Calculated properties

According to HSE06@PBE, zinc-blende SiGe (under 4 GPa pressure) has a theoretical band gap of 1.0 eV. When Si0.5Ge0.5 (alloy, amorphous) is measured, the optical gap is 1.45 eV (film, hydrogenated a-Si,Ge:H, about 50 at.% Ge, glow discharge, Tauc plot).